{"formula": "Ba3Sr4Mg", "sg": "P4/mmm", "xc": "r2SCAN", "Drude plasma energy ħΩ_p [eV]": 2.15, "root mean square (RMS) electron velocity on the Fermi surface [×10⁵ m/s]": 3.43, "ρ0λ product [×10⁻¹⁶ Ω m²]": 45.3, "ħω_p,min [eV]": 1.27, "highest plasma frequency ωp in any direction [eV]": 2.47, "best-axis ρλ [×10⁻¹⁶ Ω m²]": 34.6}
{"formula": "Sb16Se21S3", "sg": "P-1", "xc": "r2SCAN+rVV10", "elastic constant C45 [GPa]": -4.1, "elastic constant C46 [GPa]": 0.0, "elastic constant C56 [GPa]": -0.1}
{"formula": "La7PS5", "sg": "Cmcm", "xc": "r2SCAN+rVV10", "ρλ product along the least favorable axis [×10⁻¹⁶ Ω m²]": 51.7}
{"formula": "C24H26N2O18", "sg": "P-1", "xc": "r2SCAN+rVV10", "effective mass of electrons [mₑ]": 6.60}
{"formula": "Zr4Pd3Au", "sg": "Pm", "xc": "r2SCAN", "DOS at the Fermi level (SOC included) [per eV per atom]": 0.91}
{"formula": "Cu2MgF6", "sg": "Pnnm", "xc": "r2SCAN+U", "mean atoms-in-molecules (AIM) charge on Cu [e]": 1.45, "mean atoms-in-molecules (AIM) charge on Mg [e]": 1.79, "mean atoms-in-molecules (AIM) charge on F [e]": -0.78}
{"formula": "Li2SrPbSb2", "sg": "P-3m1", "xc": "r2SCAN+rVV10", "barycentre of the filled part of the Sb 5p band referenced to the valence band edge Ev [eV]": -1.58}
{"formula": "La3PdO6", "sg": "R-3", "xc": "r2SCAN", "G [GPa]": 54.6, "Young's modulus E [GPa]": 144, "ν": 0.32, "mass density [g/cm³]": 6.63, "bulk modulus B [GPa]": 131, "universal anisotropy index A^U": 0.21}
{"formula": "RbCu2UBr8", "sg": "P-1", "xc": "r2SCAN+U", "saturation magnetization [T]": 0.028, "spin polarization at the Fermi level [%]": 100}
{"formula": "AgFe2I6Cl2", "sg": "P-3", "xc": "r2SCAN+U+rVV10", "g(EF) [per eV per atom]": 0.40}
{"formula": "TiNb2Mo", "sg": "P4/mmm", "xc": "r2SCAN", "formation energy from the elements [eV/atom]": -0.03}
{"formula": "Cu5Au6Ga", "sg": "P2/m", "xc": "r2SCAN", "interband part of Im ε(ω) at a photon energy of 3 eV": 7.8, "interband part of Im ε(ω) at a photon energy of 5 eV": 5.1}